Compound	Symmetry	System	Method	Work function Φ [eV]
AuIn2	-	(110) film, about 9 Å thick	WC	4.29
Ni2MgP(100)	Pnma	film thickness 12.8 Å	PBEsol	3.51